DFT results

PBEsol run on PtHg (P4/mmm) finished: heat of formation = -0.04 eV/atom
PBEsol run on InAsS₃, phosphorus-for-arsenic substitution in a sheet, 1 in 4 finished: E_vac − E_CBM = 4.82 eV
HSE06 run on iridium platinum palladium silicide IrPt₅Pd₄Si₅ (C2, monoclinic), close pair (remark: doubtful: it includes the strain energy of another functional's geometry) finished: E(pair) − E(isolated defects) = -0.160 eV
r2SCAN+SOC run on strontium zinc antimonide SrZnSb₂ (P4/nmm, tetragonal), potassium-for-strontium substitution, 1 in 8 finished: DOS within ~0.4 eV of E_F = 0.176 states/eV per atom
MS-PBEl run on potassium lithium tantalum oxide KLi₆TaO₆ (R3̄m, rhombohedral), neutral tantalum vacancy, 56-atom cell, from the pure elements (remark: doubtful: it includes the strain energy of another functional's geometry) finished: ΔE_f = 16.05 eV
BLYP+D3 run on BaSr3Sb2O (I4mm), (100) surface, 9.9 Å film finished: ionization potential = 1.59 eV
PBEsol+DMFT run on YMnSiN (P4/nmm, tetragonal) finished: largest paramagnetic-state d-shell local moment at long times = 1.408 μB, max. d-shell μ_inst = 2.285 μB, mass enhancement factor = 3.747
rVV10 run on chalcopyrite AgGaTe₂, mercury-for-gallium substitution, 1 in 8 (remark: doubtful: it includes the strain energy of another functional's geometry) finished: substitution energy = 1.04 eV